Calculated properties

- the gas-phase oxidative addition W(CO)5 + NH3 → WH(NH2)(CO)5: ωB97X-D3(BJ) internuclear distance R(N-H) of the ruptured bond in the reaction product 3.68 angstrom, Mayer bond index for the cleaved N-H bond in the product 0.04, W–N internuclear separation for the product's new bond 2.09 angstrom, Mayer bond order between the newly bonded W and N atoms in the product 0.87, W–H internuclear separation for the product's new bond 1.76 angstrom, Mayer bond order between the newly bonded W and H atoms in the product 0.66
- the gas-phase oxidative addition IrH(CO)3 + NH3 → IrH2(NH2)(CO)3: ωB97X-D3(BJ) internuclear distance R(N-H) of the ruptured bond in the reaction product 2.59 angstrom, Mayer bond index for the cleaved N-H bond in the product 0.03, Ir–N internuclear separation for the product's new bond 2.09 angstrom, Mayer bond order between the newly bonded Ir and N atoms in the product 0.78, Ir–H internuclear separation for the product's new bond 1.61 angstrom, Mayer bond order between the newly bonded Ir and H atoms in the product 0.82
- bimolecular oxidative-addition reaction between MoBr₄(g) and NH₃(g) producing MoH(NH₂)Br₄(g): ωB97X-D3(BJ) internuclear distance R(N-H) of the ruptured bond in the reaction product 3.12 angstrom, Mayer bond index for the cleaved N-H bond in the product 0.00, Mo–N internuclear separation for the product's new bond 1.86 angstrom, Mayer bond order between the newly bonded Mo and N atoms in the product 1.47, Mo–H internuclear separation for the product's new bond 1.65 angstrom, Mayer bond order between the newly bonded Mo and H atoms in the product 0.70
- bimolecular oxidative-addition reaction between Co(CO)₃(g) and NH₃(g) producing CoH(NH₂)(CO)₃(g): ωB97X-D3(BJ) (remark: a species has a lower, rearranged form) internuclear distance R(N-H) of the ruptured bond in the reaction product 2.21 angstrom, Mayer bond index for the cleaved N-H bond in the product 0.04, Co–N internuclear separation for the product's new bond 1.83 angstrom, Mayer bond order between the newly bonded Co and N atoms in the product 0.97, Co–H internuclear separation for the product's new bond 1.46 angstrom, Mayer bond order between the newly bonded Co and H atoms in the product 0.76
- transition state of the gas-phase oxidative addition Rh(hfac)(CO) + NH3 → RhH(hfac)(NH2)(CO), singlet path; hfac: hexafluoroacetylacetonate: ωB97X-D3(BJ) bond-breaking N···H distance 1.67 angstrom, N-H Mayer bond order (breaking bond) 0.34, forming Rh–N bond length 1.99 angstrom, Mayer bond order of the developing rhodium–nitrogen bond 0.82, forming Rh–H bond length 1.54 angstrom, Mayer bond order of the developing rhodium–hydrogen bond 0.72
- gas-phase oxidative addition Mo(CH2CHCH2)Cp(CO) + NH3 → MoH(CH2CHCH2)(NH2)Cp(CO): ωB97X-D3(BJ) internuclear distance R(N-H) of the ruptured bond in the reaction product 2.34 angstrom, Mayer bond index for the cleaved N-H bond in the product 0.00, Mo–N internuclear separation for the product's new bond 2.10 angstrom, Mayer bond order between the newly bonded Mo and N atoms in the product 1.01, Mo–H internuclear separation for the product's new bond 1.73 angstrom, Mayer bond order between the newly bonded Mo and H atoms in the product 0.52
- reactant complex of the gas-phase oxidative addition Ir(acac)(CO) + NH3 → IrH(acac)(NH2)(CO), singlet; acac: acetylacetonate: ωB97X-D3(BJ) N–H distance (bond broken in the reaction) 1.02 angstrom, Mayer bond index of the N-H bond that the reaction cleaves 0.96, Ir-N internuclear distance for the bond formed in going from reactants to products 2.08 angstrom, MBO of the Ir–N bond that forms in the reaction 0.63, Ir-H internuclear distance for the bond formed in going from reactants to products 2.55 angstrom, MBO of the Ir–H bond that forms in the reaction 0.00
- gas-phase oxidative addition Rh(EtCp)(CO) + NH3 → RhH(EtCp)(NH2)(CO): ωB97X-D3(BJ) internuclear distance R(N-H) of the ruptured bond in the reaction product 2.43 angstrom, Mayer bond index for the cleaved N-H bond in the product 0.03, Rh–N internuclear separation for the product's new bond 2.04 angstrom, Mayer bond order between the newly bonded Rh and N atoms in the product 0.87, Rh–H internuclear separation for the product's new bond 1.54 angstrom, Mayer bond order between the newly bonded Rh and H atoms in the product 0.85
- gaseous CH3CH(CH3)NHCCH: PBE0-D3(BJ) r(N–H) 1.01 angstrom
- first-order saddle point along the gas-phase oxidative-addition pathway from RhCl(PF₃) + NH₃ to RhH(NH₂)Cl(PF₃), singlet-state reaction: ωB97X-D3(BJ) bond-breaking N···H distance 1.57 angstrom, N-H Mayer bond order (breaking bond) 0.33, forming Rh–N bond length 2.01 angstrom, Mayer bond order of the developing rhodium–nitrogen bond 0.74, forming Rh–H bond length 1.55 angstrom, Mayer bond order of the developing rhodium–hydrogen bond 0.64
- the reactant complex of the gas-phase oxidative addition IrCl(CO)3 + NH3 → IrH(NH2)Cl(CO)3, singlet: ωB97X-D3(BJ) N–H distance (bond broken in the reaction) 1.02 angstrom, Mayer bond index of the N-H bond that the reaction cleaves 0.96, Ir-N internuclear distance for the bond formed in going from reactants to products 2.37 angstrom, MBO of the Ir–N bond that forms in the reaction 0.20, Ir-H internuclear distance for the bond formed in going from reactants to products 2.73 angstrom, MBO of the Ir–H bond that forms in the reaction 0.00
- the transition state of the gas-phase oxidative addition CoCp(CO) + NH3 → CoH(NH2)Cp(CO), triplet path: ωB97X-D3(BJ) bond-breaking N···H distance 1.76 angstrom, N-H Mayer bond order (breaking bond) 0.24, forming Co–N bond length 1.86 angstrom, Mayer bond order of the developing cobalt–nitrogen bond 0.90, forming Co–H bond length 1.47 angstrom, Mayer bond order of the developing cobalt–hydrogen bond 0.67